[ωB97M-V/C-PCM//B3LYP-D4] the aqueous cleavage of the Ga-O bond of Ga(OH)F(H2O)-OGa(OH)2(H2O) (a cluster model of Ga2O3) by HCl, 3 further explicit waters, etchant at 1 mol/L, its parts already together, a path on which the metal first binds the new group (remark: this method missed its lab check; the metal has fewer neighbors than in many solids, so may react far more easily than its film; the metal may hold too few waters; ωB97M-V's barriers on metals are below measured ones; forms with a further bridge, which can be much lower, were left out): Gibbs free energy barrier at 25 °C (largest rise from the reactants or any preceding minimum) = 51.4 kJ/mol, log10 of the Eyring rate constant per bond (s⁻¹) at 25 °C and 1 M preassociated etchant = 3.8
[LC-ωPBE-D3(BJ)/SMD//B3LYP-D4] aqueous SiF₃-OSiH₃ + HF₂⁻ reaction (Si–O cleavage, SiO₂ cluster model), plus 4 explicit H2O, etchant conc. 1 M, proceeding associatively on a path other than the lowest found (remark: this method missed its lab check): Gibbs free energy barrier at 25 °C (largest rise from the reactants or any preceding minimum) = 31.8 kJ/mol
[PBE0-D3(BJ)/SMD//B3LYP-D4] the aqueous cleavage of the Si-O bond of SiF3-OSi(OH)3 (a cluster model of SiO2) by F⁻, 4 further explicit waters, etchant at 1 mol/L, associative path (remark: this method missed its lab check): Gibbs free energy barrier at 25 °C (largest rise from the reactants or any preceding minimum) = 44.4 kJ/mol, log10 of the per-bond transition state theory rate in s⁻¹ at 25 °C in 1 M etchant = 5.0
[r²SCAN-D4/SMD//B3LYP-D4] aqueous cleavage of the Si-O bond of Si(CH3)(OH)2-OSiH3 (a cluster model of a low-k organosilicate) by H2O2 (keeping its O-O bond), explicit solvation by 3 further H2O, 1 mol dm⁻³ etchant, by an associative mechanism (remark: this method missed its lab check): Gibbs free energy barrier at 25 °C (largest rise from the reactants or any preceding minimum) = 84.6 kJ/mol, log10 of the per-bond transition state theory rate in s⁻¹ at 25 °C in 1 M etchant = -2.0
[PBE0-D3(BJ)/SMD//B3LYP-D4] Ge(GeH₃)(SiH₃)₂-H + HF₂⁻ (aqueous Ge-H cleavage, SiGe cluster model), 3 additional explicit water molecules, 1 M etchant, direct pathway without adduct formation (remark: this method missed its lab check; ωB97M-V's barriers for Ge and SiGe are far above those from measured etch rates): Gibbs free energy barrier at 25 °C (largest rise from the reactants or any preceding minimum) = 139.0 kJ/mol, log10 of the per-bond transition state theory rate in s⁻¹ at 25 °C in 1 M etchant = -11.6
[ωB97M-V/SMD//B3LYP-D4] aqueous-phase Si–O bond breaking in the Si(OH)₃-OB(OH)₂ borosilicate-glass cluster model by HF and HCl, explicit solvation by 3 extra waters, 1 molar etchant in preassociated form, associative channel (remark: this method missed its lab check): Gibbs free energy barrier at 25 °C (largest rise from the reactants or any preceding minimum) = 51.4 kJ/mol, log10 of the Eyring rate constant per bond (s⁻¹) at 25 °C and 1 M preassociated etchant = 3.8
[LC-ωPBE-D3(BJ)/SMD//B3LYP-D4] aqueous oxidation of the Si-Si bond of Si(OH)3-SiH2CH3 (a cluster model of carbon-doped silicon) by H2O2, explicit solvation by 3 extra waters, 1 molar etchant, oxidation in more than one elementary step (remark: this method missed its lab check): Gibbs free energy barrier at 25 °C (largest rise from the reactants or any preceding minimum) = 126.5 kJ/mol, log10 of the per-bond transition state theory rate in s⁻¹ at 25 °C in 1 M etchant = -9.4
[DLPNO-CCSD(T)/CBS//B3LYP-D4 plus ωB97M-V/SMD solvation] aqueous reaction of water with the SiCN model cluster SiF₃-N(CH₃)SiH₃ that breaks the Si–N bond, alternative associative route rather than the lowest found, in neat water with 3 additional explicit waters (remark: this method missed its lab check; rough, as a constrained structure stands in for a saddle; the vibrations don't confirm a saddle; a structure keeps a stray imaginary mode; ωB97M-V's Si-N barriers are far below those from measured etch rates): Gibbs free energy barrier at 25 °C (largest rise from the reactants or any preceding minimum) = 53.6 kJ/mol
[PBE0-D3(BJ)/SMD//B3LYP-D4] In–O bond cleavage by HCl in the indium silicate cluster model In(OH)₂(H₂O)-OSi(OH)₃ in aqueous solution, microsolvated by 3 additional H2O, c(preassociated etchant) = 1 mol/L, entering ligand first adds to the metal center (remark: this method missed its lab check; the metal has fewer neighbors than in many solids, so may react far more easily than its film; the metal may hold too few waters; ωB97M-V's barriers on metals are below measured ones; forms with a further bridge, which can be much lower, were left out): Gibbs free energy barrier at 25 °C (largest rise from the reactants or any preceding minimum) = 23.8 kJ/mol, log10 of the Eyring rate constant per bond (s⁻¹) at 25 °C and 1 M preassociated etchant = 8.6
[LC-ωPBE-D3(BJ)/SMD//B3LYP-D4] aqueous SiH(GeH₃)F-GeH₃ + OH⁻ reaction (Si–Ge cleavage, SiGe cluster model), explicit solvation by 3 further H2O, 1 mol dm⁻³ etchant, by an associative mechanism (remark: this method missed its lab check; ωB97M-V's barriers for Ge and SiGe are far above those from measured etch rates): Gibbs free energy barrier at 25 °C (largest rise from the reactants or any preceding minimum) = 35.3 kJ/mol, log10 of the per-bond transition state theory rate in s⁻¹ at 25 °C in 1 M etchant = 6.6
[ωB97M-V/C-PCM//B3LYP-D4] H₃PO₄-assisted hydrolysis of the Si–O bond in Si(OH)₃-OHf(OH)₃ (hafnium silicate cluster model) in aqueous solution, plus 3 explicit H2O, etchant conc. 1 M, proceeding associatively on a path other than the lowest found (remark: this method missed its lab check; the metal has fewer neighbors than in many solids, so may react far more easily than its film; the metal may hold too few waters; forms with a further bridge, which can be much lower, were left out): Gibbs free energy barrier at 25 °C (largest rise from the reactants or any preceding minimum) = 91.3 kJ/mol
[ωB97M-V/C-PCM//B3LYP-D4] the aqueous cleavage of the Si-O bond of SiH2(GeH3)-OH (a cluster model of SiGe) by OH⁻, 3 further explicit waters, etchant at 1 mol/L, associative path (remark: this method missed its lab check): Gibbs free energy barrier at 25 °C (largest rise from the reactants or any preceding minimum) = 51.3 kJ/mol, log10 of the per-bond transition state theory rate in s⁻¹ at 25 °C in 1 M etchant = 3.8